We ran r2SCAN on HSE06 geometries on H_i–H_i in m-zirconium oxide (charge -1, spin 1/2, about C1 symmetry, nucleus: Zr with 7 O at 2.08 to 2.26 Å, 3.24 Å from the atom with the most spin) (remark: hardly checked against measurements for such a metal; this charge is never the stable one; much of the isotropic part may be the PAW potential's error; the isotropic part is numerically unsure by about 3 MHz; the orbital term is left out, and may be large; the isotropic part lacks core polarization; in a test radical the isotropic part was over 25% off the all-electron value) and found that its isotropic ⁹¹Zr hyperfine coupling a is 23.1 MHz.